crystal	symmetry	system	functional	remark	result
Fe3Co3PdNi9	Pm	neutral Ni vacancy defect (site 4 of 9), 32 atoms/cell	DFT-r2SCAN	-	electronic DOS in a window of about ±0.4 eV centered on the Fermi energy 0.788 states/eV per atom; DOS spin polarization near E_F -65.92 %; total spin magnetic moment of the cell 41.66 μ_B; highest spin magnetic moment among all atomic sites 3.145 μ_B
ScRhAs	P31m	-	DFT-r2SCAN	-	electronic DOS in a window of about ±0.4 eV centered on the Fermi energy 0.616 states/eV per atom
WB2	R-3m	neutral O interstitial, 36-atom cell	rMS-RPBEl	-	electronic DOS in a window of about ±0.4 eV centered on the Fermi energy 0.185 states/eV per atom
CsCl-type IrAl	-	Ge on the Ir site, sublattice concentration 1/16	BLYP	-	electronic DOS in a window of about ±0.4 eV centered on the Fermi energy 0.269 states/eV per atom
Hf6TiN7	I4/mmm	Zr substituting for Hf (site 1 of 3), 16.7% Zr	DFT-r2SCAN	-	electronic DOS in a window of about ±0.4 eV centered on the Fermi energy 0.329 states/eV per atom
Mg14InBi	P-6m2	neutral Mg vacancy defect (next to 2 In and 10 Mg), 48 atoms/cell	HSEsol	doubtful	electronic DOS in a window of about ±0.4 eV centered on the Fermi energy 0.340 states/eV per atom
FeCoRh2As4	Cc	-	DFT-PBEsol	-	electronic DOS in a window of about ±0.4 eV centered on the Fermi energy 0.470 states/eV per atom; enthalpy of mixing ΔH_mix from the Pmn21 end members CoRhAs2 and FeRhAs2 -6.455 meV per atom
Ru5Ni3	P3m1	Cu on the Ru site (site 2 of 5), 5% Cu-doped	r2SCAN-L	doubtful: the cells may be in different spin or electronic states, so their differences needn't come from the stated change	electronic DOS in a window of about ±0.4 eV centered on the Fermi energy 1.239 states/eV per atom
Ta2Co	I4/mcm	Pd on the Co site, sublattice concentration 1/8	DFT-HSE06	doubtful: the average over energy may be far from the value at the Fermi level itself, and can even change the other way	electronic DOS in a window of about ±0.4 eV centered on the Fermi energy 0.643 states/eV per atom
Ni6BSn2	Fm-3m	neutral Ni vacancy, 36-atom cell	optB86b-vdW	-	electronic DOS in a window of about ±0.4 eV centered on the Fermi energy 0.577 states/eV per atom
theta-Al2Cu	-	Ni on the Al site, 6.25% Ni-doped	HISS	-	electronic DOS in a window of about ±0.4 eV centered on the Fermi energy 0.258 states/eV per atom
HfTi3N4	I4/mmm	neutral antisite Ti on the Hf sublattice, 32 atoms/cell	DFT-r2SCAN	-	electronic DOS in a window of about ±0.4 eV centered on the Fermi energy 0.424 states/eV per atom